Simulation summary

A surface Ti atom (bonded to 5 N, and to N of the adsorbate; level with the adsorbate-free surface's top heavy atom; one of 2 alike) beside the adsorbed product of the step SiH(NMe2)3 → SiH(NMe2)2* + NMe2* on bare TiN (100) substrate (areal coverage of 0.86 per square nanometer) was studied in r2SCAN+rVV10 (remark: the program warned about the relaxation's electronic state; the product may have lower forms), where its smallest bonded Ti–N distance equals 2.12 Å, its largest bond length d(Ti–N) equals 2.13 Å and its titanium–nitrogen bond distance to the adsorbate equals 2.29 Å.